First-principles data

## COOH on Mo(321) precovered with 1.2 ethylbenzene molecules per nm², 1.67 nm² cell, PhEt: ethylbenzene
optB88-vdW//rev-vdW-DF2 results
remark: the same calculation in rev-vdW-DF2 missed its lab check on clean surfaces
formation energy relative to H2O(g), CH4(g) and H2(g): 0.24 eV

## Ge (space group Fd-3m), Se replacing Ge at the 90° Lomer dislocation, Burgers vector 1/2⟨110⟩, line along ⟨110⟩, glide plane (001), core structure: 5/7 ring, one defect per 16.1 Å of line
HSE06 on r2SCAN geometries results
remark: the same calculation in r2SCAN missed its lab check in Si; may be much too strong, as the cell's other dislocations add to the shear; an electronic state is unsure; the crystal between the cell's cores is strongly sheared
Eb to the dislocation (q = +2, Eb > 0 attractive): 0.73 eV
Eb to the dislocation (q = 0, Eb > 0 attractive): 1.44 eV

## free-standing (001) slab of tetragonal (P42/nmc) HfO2 with 6 cation layers, indexing cell: 3.6 × 3.6 × 5.2 Å, surface substitution: O → 2 Cl, count on each face: 1 per 25 Å² cell
r2SCAN+rVV10 results
remark: not checked against measurements; the bare film is only metastable; it may have no barrier to the lower form; only metastable
substitution energy per O replaced with 2 Cl, relative to the clean slab, with HCl as reactant and H2O as by-product (negative if exothermic): -0.364 eV
ionisation energy change ΔIE from the bare film (bulk band-edge reference, two-face average): 0.94 eV

## HfZrO4 (space group Pc), complex of lanthanum on the zirconium site and a vacancy on the oxygen sublattice, O site, 1 Hf + 2 Zr neighbours at a mean 2.11 Å, net moment 0 μB at charge +1 and 1 μB at charge 0
HSE06 results
remark: the host also self-traps holes; such values missed their lab check
spectral width of the emission at T = 0 K (h⁺ capture, initial q = 0): 0.51 eV

## α-quartz SiO2 (space group P3221), Zr on Si's site next to interstitial Cu, charge 0, spin 1/2, about C1 symmetry, nucleus: O with 2 Si at 1.63 to 1.64 Å and 1 Cu at 2.13 Å, 2.13 Å from the atom with the most spin
DD-PBE0 on HSE06 geometries results
remark: this charge is never the stable one
¹⁷O Fermi contact term: -22.4 MHz
anisotropic ¹⁷O hyperfine coupling constant b (A∥ = a + 2b): -1.86 MHz
oxygen-17 quadrupole coupling constant (QCC): -5.28 MHz
Voronoi spin population of the atom: 0.016 electrons

## single Fe atom adsorbed on Ru(10-10)
RPBE results
remark: the same calculation in r2SCAN+rVV10 missed its lab check on metal adatoms; the program warned about an electronic state; the slab's magnetism may be an artefact
adsorption energy relative to the free atom (negative = bound): -4.076 eV

## cubic La2O3 (space group Ia-3), Mg on La's site, on the 8a site with 6 O neighbours at a mean 2.45 Å, in the growth that favours it most, with chemical potentials relative to the elements of -4.85 eV for Mg and -7.53 eV for La
r2SCAN with HSE06 band edges results
remark: not checked against measurements
E_f(q = +2, EF = E_VBM): 1.10 eV
E_f(q = +1, EF = E_VBM): 1.81 eV
E_f(q = 0, EF = E_VBM): 3.14 eV
E_f(q = -1, EF = E_VBM): 4.14 eV
E_form (EF at midgap): 1.68 eV

## hydroxylated α-Al2O3(0001) slab bearing 15.3 bridge-bonded OH per nm², etch step *Al + *OH + HF(g) + HF(g) → *Al-F + HF(g) + H2O(g) (HF turning OH into H2O, with a second HF as the proton's relay), in-plane supercell area: 1.37 nm2
HSE06-D3(BJ)//r2SCAN+rVV10 results
remark: not checked against measurements; a barrierless path may exist; a higher saddle may lie on the way; a lower path may exist; a surface atom is also pulled from its site; the saddle covers only a later part of the step; the saddle covers only part of the step
backward barrier from the adsorbed product state: 0.55 eV

## amorphous In-Ga oxide (In:Ga = 1:5), In atom (bonded to 6 O and 1 H; to 5 O without the defect; 2.30 Å from the defect) at interstitial H (charge -1; as H on metal; nearest metals Ga at 1.5 Å, In at 2.3 Å, Ga at 2.3 Å, Ga at 3.5 Å and Ga at 3.5 Å)
r²SCAN results
remark: not checked against measurements; a learned potential made the glass; usually not the lowest form at this charge; includes a lasting rearrangement of the glass; without the cell's charged background, about 0.2 eV higher per unit of positive charge; with the core hole its sign may differ
In 1s binding energy shift in the initial-state approximation, relative to the In mean in the pristine film: 0.05 eV
initial-state contribution to the In 1s binding energy shift, referenced to the same atom with no defect present: -0.14 eV

## the reaction Rh(EtCp)(cod)* → Rh(cod)* + (EtCp)* on Rh(100), cod: 1,5-cyclooctadiene
harmonic transition-state theory on optB88-vdW//rev-vdW-DF2 results
remark: the same calculation in rev-vdW-DF2 missed its lab check on barriers; only an estimate, as no saddle converged
log10 of the reverse rate coefficient in s⁻¹ per surface site at 300 °C, for unit coverages of the reacting species: -13.3
log10 of the reactive sticking probability at 300 °C: 0.0

## COOH adsorbed on the MeCp-precovered Ir(211) surface (1.6 MeCp/nm²), periodic surface cell of 1.82 square nanometres
rev-vdW-DF2 results
remark: this method missed its lab check on clean surfaces; the clean surface's cell may differ in width
ΔΔE_ads vs. clean surface (positive = weaker binding): -0.01 eV

## the gas-phase ion-pair formation e⁻ + Ru(CO)(tBu-dad) → Ru(tBu-dad)⁻ + CO⁺ + e⁻, tBu-dad: 1,4-di-tert-butyl-1,4-diazabutadiene
ωB97M-V//ωB97X-D3(BJ) results
remark: not checked against measurements; a ground state's spin is unsure
Eth (thermochemical, 0 K): 15.72 eV